{"formula": "BeZnHg3Te5", "sg": "Pm, #6", "xc": "WC", "remark": "doubtful: it includes the strain energy of another functional's geometry", "mixing energy relative to BeZn4Te5 and BeHg4Te5 in the R3m structure [meV/atom]": 7.251}
{"formula": "Be2Zn5Hg3Te10", "sg": "Pm, #6", "xc": "LC-ωPBE", "remark": "doubtful: it includes the strain energy of another functional's geometry", "mixing energy relative to BeZn4Te5 and BeHg4Te5 in the R3m structure [meV/atom]": 2.157}